Bi2Sb2AsP3 (space group Cm) / r²SCAN / average distance d$_{avg}$ from As to the 6 nearest atoms 3.000 angstrom / average distance d$_{avg}$ from P to the 6 nearest atoms 2.983 angstrom
Te$_{4}$BiAs$_{3}$Cl$_{4}$ (space group Cm) / HSE06+D3 / average distance d$_{avg}$ from As to the 6 nearest atoms 2.797 angstrom / average distance d$_{avg}$ from Bi to the 6 nearest atoms 2.920 angstrom
Po6Bi4As2Se3 (space group C2/m) / r2SCAN+D3(BJ) / average distance d$_{avg}$ from As to the 6 nearest atoms 3.011 angstrom / average distance d$_{avg}$ from Bi to the 6 nearest atoms 3.080 angstrom
La$_{8}$Bi$_{2}$As$_{3}$PTe$_{2}$ (space group C2/m) / r²SCAN / average distance d$_{avg}$ from As to the 6 nearest atoms 3.095 angstrom / average distance d$_{avg}$ from P to the 6 nearest atoms 3.054 angstrom
MoCrAs$_{2}$P$_{2}$ (space group Cm) / r²SCAN / average distance d$_{avg}$ from As to the 6 nearest atoms 2.554 angstrom / average distance d$_{avg}$ from P to the 6 nearest atoms 2.533 angstrom
Rb$_{2}$Na$_{4}$AsP (space group Pmm2) / PBEsol / average distance d$_{avg}$ from As to the 6 nearest atoms 3.008 angstrom
CsRbNa$_{4}$AsP (space group C2) / HSE06 / average distance d$_{avg}$ from As to the 6 nearest atoms 3.026 angstrom / average distance d$_{avg}$ from P to the 6 nearest atoms 2.942 angstrom
CaCu$_{4}$SbAs (space group Cmmm) / r²SCAN / average distance d$_{avg}$ from As to the 6 nearest atoms 2.502 angstrom